Calculated properties

When LaAuAs (P63/mmc) is calculated with SevenNet-l3i5 (machine-learned potential) (remark: doubtful: it relaxed to a cell whose proportions differ from the given one's by over 8%), the enthalpy of formation is -1.06 eV atom⁻¹.
We ran PBEsol on Rh2CuTi3 (Cmmm) and found that its enthalpy of formation is -0.54 eV atom⁻¹.
We ran LDA on Zn4SSeTe2 (Cm) and found that its enthalpy of formation is -0.56 eV atom⁻¹.
When Zr3RhIn3Ge2 (P-62m) is calculated with PET-MAD-S 1.6 (machine-learned potential), the enthalpy of formation is -0.54 eV atom⁻¹.
When In3Al2P4As (R3m) is calculated with r2SCAN, the enthalpy of formation is -0.49 eV atom⁻¹.
When Ga5Al3N7Sb (P3m1) is calculated with HSE06 (remark: doubtful: it includes the strain energy of another functional's geometry), the enthalpy of formation is -0.71 eV atom⁻¹.
We ran HSE06 on CuAgHgSnS4 (I-4) and found that its enthalpy of formation is -0.37 eV atom⁻¹.
We ran LDA on In7PSb6 (I-4m2) and found that its enthalpy of formation is -0.08 eV atom⁻¹.
We ran PBEsol on Cd6HgTe7 (R3m) and found that its enthalpy of formation is -0.35 eV atom⁻¹.
When Ga3AlPAs3 (Amm2) is calculated with LDA (remark: doubtful: it includes the strain energy of another functional's geometry), the enthalpy of formation is -0.36 eV atom⁻¹.
When HfZrRu2Sb2 (P-4m2) is calculated with MACE-MPA-0 (machine-learned potential), the enthalpy of formation is -0.57 eV atom⁻¹.
When NbV2Pd3 (P4/mmm) is calculated with rVV10, the enthalpy of formation is -0.19 eV atom⁻¹.
We ran MS0 on LiO8 (F222) and found that its enthalpy of formation is -0.17 eV atom⁻¹.
We ran LDA on CdZn3W4O16 (P2) (remark: doubtful: it includes the strain energy of another functional's geometry) and found that its enthalpy of formation is -2.26 eV atom⁻¹.
When CaPb3Ga4O10 (P1) is calculated with PBEsol, the enthalpy of formation is -1.71 eV atom⁻¹.
When B6As3PSb2 (P1) is calculated with RPA@r²SCAN, the enthalpy of formation is -0.04 eV atom⁻¹.